Task: estimate the r²SCAN result for monoclinic chromium ditelluride (CrTe2) (C2/m) (collinear up-up-down state).
Answer: density of states within about 0.4 eV of the Fermi energy 0.486 states/eV per atom, spin polarization near E_F 10.71 % and largest atomic spin magnetic moment 2.759 μB

Q: What does HSEsol give for tetragonal MgZr2Pt9 (P4/mmm)?
A: The density of states within about 0.4 eV of the Fermi energy is 0.413 states/eV per atom.

Task: estimate the HSE result for RuCo2Ni2Si10 (R3m) (-3.6% biaxial strain in the (0001) plane).
Answer: density of states within about 0.4 eV of the Fermi energy 0.195 states/eV per atom

Q: What does mTASK give for orthorhombic HfTa2Ir3Zn6 (Cmm2)?
A: The density of states within about 0.4 eV of the Fermi energy is 0.385 states/eV per atom.

Task: estimate the r²SCAN+SOC result for cubic TaMo15 (Pm-3m).
Answer: density of states within about 0.4 eV of the Fermi energy 0.560 states/eV per atom

Q: What does GGA-PBEsol give for monoclinic NiCu6Al7 (P2/m) (remark: doubtful)?
A: The density of states within about 0.4 eV of the Fermi energy is 0.237 states/eV per atom.

Task: estimate the r²SCAN+SOC result for defect pyrochlore lead metastannate.
Answer: density of states within about 0.4 eV of the Fermi energy 0.632 states/eV per atom

Q: What does DFT-LDA give for trigonal RuCoNiAl3 (P-3m1) (ordered P-3m1 structure with 100% unlike-atom pairs)?
A: The density of states within about 0.4 eV of the Fermi energy is 0.434 states/eV per atom.

Task: estimate the r²SCAN+rVV10 result for monoclinic HfZr2VSe8 (P2/m).
Answer: density of states within about 0.4 eV of the Fermi energy 0.270 states/eV per atom, spin polarization near E_F 61.38 % and largest atomic spin magnetic moment 1.486 μB

Task: estimate the vdW-DF-C09 result for TaW4S9Te (R3m).
Answer: density of states within about 0.4 eV of the Fermi energy 0.157 states/eV per atom

Task: estimate the MS2 result for tetragonal Pd10InHgSe2 (I4/mmm).
Answer: density of states within about 0.4 eV of the Fermi energy 0.353 states/eV per atom

Task: estimate the r²SCAN result for hexagonal V5Ni (P6_3/mmc) (+5.4% [1-100]/[0001] shear strain).
Answer: density of states within about 0.4 eV of the Fermi energy 1.129 states/eV per atom, ΔE vs. the undeformed cell 8.519 meV per atom and shear stress 3.890 GPa

Q: What does DFT-LDA give for monoclinic Sn5Se7 (C2/m) (remark: doubtful: the average over energy may be far from the value at the Fermi level itself, and can even change the other way)?
A: The density of states within about 0.4 eV of the Fermi energy is 0.315 states/eV per atom.

Q: What does TPSS give for hexagonal Hf4InC3 (P6_3/mmc)?
A: The density of states within about 0.4 eV of the Fermi energy is 0.215 states/eV per atom.

Task: estimate the GGA-PBEsol result for hexagonal Ag9InSn2 (P-6m2) (-1.5% equibiaxial strain in (0001)).
Answer: density of states within about 0.4 eV of the Fermi energy 0.313 states/eV per atom and average in-plane normal stress (+ tensile, − compressive) -2.786 GPa

Q: What does HSE give for triclinic Pd2CoNiSb8 (P-1) (-0.75% equibiaxial strain in (001))?
A: The density of states within about 0.4 eV of the Fermi energy is 0.319 states/eV per atom, the ΔE vs. the undeformed cell is 1.613 meV per atom and the average in-plane normal stress (+ tensile, − compressive) is -1.631 GPa.

Q: What does HSE give for orthorhombic Ba2SrCu3In9 (Fmm2)?
A: The density of states within about 0.4 eV of the Fermi energy is 0.360 states/eV per atom.

Q: What does HSE06+D3(BJ) give for trigonal NbPt3S8 (P-3m1) (+2.4% equibiaxial strain in (0001))?
A: The density of states within about 0.4 eV of the Fermi energy is 0.147 states/eV per atom.

Q: What does HSE give for tetragonal Ca2LaIn9 (P4/mmm)?
A: The density of states within about 0.4 eV of the Fermi energy is 0.423 states/eV per atom.

Q: What does HSE give for cubic ordered PdSi1.5Ge0.5 (Pn-3m)?
A: The density of states within about 0.4 eV of the Fermi energy is 0.228 states/eV per atom.

Task: estimate the r²SCAN result for La5Nb2O12 (C2/m) (+2.25% uniaxial strain along [100]).
Answer: density of states within about 0.4 eV of the Fermi energy 0.103 states/eV per atom, ΔE vs. the undeformed cell 3.934 meV per atom and uniaxial stress (tension positive) 3.721 GPa

Q: What does AM05 give for tetragonal LaY3Ag4O4 (I4mm) (-1% equibiaxial strain in (100))?
A: The density of states within about 0.4 eV of the Fermi energy is 0.233 states/eV per atom.

Task: estimate the r²SCAN result for monoclinic MnNi2 (P2_1/m) (remark: doubtful: the cell isn't fully relaxed).
Answer: density of states within about 0.4 eV of the Fermi energy 1.059 states/eV per atom, spin polarization near E_F -9.28 % and largest atomic spin magnetic moment 3.650 μB

Task: estimate the GGA-PBEsol result for hexagonal V3ZnN2 (P6_3/mmc) (using the Ti3ZnN2 cell parameters).
Answer: density of states within about 0.4 eV of the Fermi energy 0.905 states/eV per atom